First-principles data

With rev-vdW-DF2, we obtain for Sb substituting for Ta (site 3 of 4) in Ta4MoSe10 (Cm) (1 in 12) a density of states within about 0.4 eV of the Fermi energy of 0.497 states/eV per atom. Calculations on Ba replacing Ca in Ca2Ni3Pt (R-3m) (1 in every 8 substituted) with HISS yield a density of states within about 0.4 eV of the Fermi energy of 0.335 states/eV per atom. With r2SCAN+rVV10, we obtain for the (100) facet of Co4Ge6Zr (I-42m) (film thickness 9.2 Å) a density of states within about 0.2 eV of the Fermi energy of 0.581 states/eV per atom. Calculations on a thin film exposing the (100) face of AlNiRhY2 (thickness ≈ 8 Å, indices referred to the ordered cell, Ga substituted for the outermost Al) with DFT-r2SCAN yield a work function φ of 3.5 eV. With DFT-HSE06, we obtain for the (100) surface of Hf6MoAl (I4/mmm) (4.5 Å film) (remark: doubtful: it includes the strain energy of another functional's geometry) a surface energy per unit area of 1.8 J m⁻². With r2SCAN+rVV10, we obtain for Pb substituting for Sn in 4H-SnS2 (P63mc) (1 in 8) an a of 3.679 Å, a lattice parameter c of 11.92 Å, an average distance from the dopant site to its 6 nearest neighbors of 2.650 Å and a volumetric strain based on volume per atom of 0.816 %. Calculations on Zn replacing Pt in Ga3PtSr (I4mm) (1 in every 5 substituted) with SevenNet-l3i5 (machine-learned potential) yield a substitutional energy of 1.4 eV. Calculations on Hf2ZrC2N (Cm) with DFT-PBEsol yield a theoretical E_g of 0.0 eV. Calculations on a neutral Si-on-Bi antisite (site 2 of 2) in Bi5La8Si (I-4) (28-atom supercell) with DFT-PBEsol yield a density of states within about 0.4 eV of the Fermi energy of 0.877 states/eV per atom. Calculations on the (10-10) facet of GaYZn2 (P63/mmc) (film thickness 3.7 Å) with DFT-PBEsol yield a theoretical E_g of 0.0 eV. With DFT-r2SCAN, we obtain for Mg2SnSiAs4 (I-4) an E_f of -0.4 eV per atom. With HSE12s+SOC, we obtain for the (001) surface of Nb (Cccm) (4.8 Å film) a density of states within about 0.2 eV of the Fermi energy of 1.137 states/eV per atom. With PET-OMat-S (machine-learned potential), we obtain for a neutral missing Cr atom in Al8Cr4Lu (I4/mmm) (26-atom supercell, referenced to the pure elements) a formation energy E_f of 1.3 eV. Calculations on a neutral missing Si atom (site 1 of 4) in Ge3Si4Sn5 (P3m1) (36-atom supercell) with DFT-r2SCAN (remark: doubtful: a label or description may not fit the structure that was computed) yield an avg. 1NN radial relaxation around the defect (+ outward, − inward) of -0.480 Å. Calculations on the (010) facet of In2Mg5Sr (Immm) (film thickness 4.3 Å) with DFT-HSE06 yield a theoretical E_g of 0.0 eV. Calculations on Ge replacing Mg in rocksaline MgMoN2 (1 in every 8 substituted) with DFT-HSE06 yield a theoretical largest gap near E_F of 0.511 eV and a theoretical E_gap (HOMO-LUMO) of 0.511 eV. With r2SCAN+SOC, we obtain for Sb substituting for Te (site 1 of 4) in PtSTe (Pm) (1 in 8) (remark: doubtful: it includes the strain energy of another functional's geometry) a substitutional energy of 0.0 eV. Calculations on O8Si3Ti (Immm) with DFT-r2SCAN yield a VRH shear modulus G of 181.3 GPa, an aggregate Young's modulus Y (VRH) of 449.1 GPa, a ΔH_mix relative to TiO2 (P42/mnm) and SiO2 (P42/mnm) of 76.09 meV atom⁻¹, a ν_H of 0.238, a longitudinal wave velocity of the polycrystalline aggregate of 11.14 km/s and a transverse acoustic velocity v_T in polycrystalline form of 6.530 km/s. With optB88-vdW, we obtain for Cd substituting for Sn in Ni2SnAs (Pmmn) (1 in 8) (remark: doubtful: it includes the strain energy of another functional's geometry) a substitutional energy of 0.1 eV. Calculations on the (001) facet of TiV5W6 (Immm) (film thickness 13.0 Å) with DFT-HSE06 yield a theoretical E_g of 0.0 eV. With DFT-HSE06, we obtain for LaLu3O6 (Cm) a volume per atom of 14 Å^3/atom. With PET-OMAD-S (machine-learned potential), we obtain for the (11-20) facet of AlBN2 (R3m) (film thickness 7.1 Å) a surface energy per unit area of 1.3 J m⁻². Calculations on La replacing Ba in Ba2Ir3O9 (I23) (1 in every 4 substituted) with DFT-r2SCAN yield a density of states within about 0.4 eV of the Fermi energy of 0.547 states/eV per atom. Calculations on Mo5Nb4 (P-3m1) with DFT-r2SCAN yield a density of states within about 0.4 eV of the Fermi energy of 0.545 states/eV per atom. With DFT-HSE06, we obtain for the (110) facet of Se4Sn3 (C2/m) (film thickness 7.6 Å) a theoretical E_g of 1.0 eV. With r2SCAN+D3(BJ), we obtain for As substituting for P in P2S3 (Pmn21) (1 in 16) (remark: doubtful: the cell isn't fully relaxed) a substitutional energy of 0.0 eV. Calculations on neutral C at an interstitial site in Ir7Nb (Fm-3m) (32-atom supercell) with DFT-HSE06 yield a density of states within about 0.4 eV of the Fermi energy of 0.541 states/eV per atom. With HISS, we obtain for the (11-20) facet of C2FSc4 (R-3m) (film thickness 6.6 Å) a theoretical E_g of 0.0 eV. With DFT (LDA), we obtain for Sn substituting for Ta (site 2 of 2) in 4Hb-TaS2 (P63/mmc) (1 in 12) (remark: doubtful: it includes the strain energy of another functional's geometry) a substitutional energy of 4.3 eV. With SOGGA, we obtain for the (0001) facet of Co2CuNi3 (P-3m1) (film thickness 12.1 Å) (remark: doubtful: it includes the strain energy of another functional's geometry) a surface energy per unit area of 2.2 J m⁻². Calculations on a thin film exposing the (110) face of AlMnPt2 (~12 Å thick, outermost Al replaced by In) with DFT (LDA) yield a total magnetic moment per atom of 1.0 μ_B/atom. With DFT-PBEsol, we obtain for Al4CoNi3 (C2/m) an a of 5.688 Å, a unit-cell edge length b of 11.50 Å and a lattice parameter c of 2.844 Å.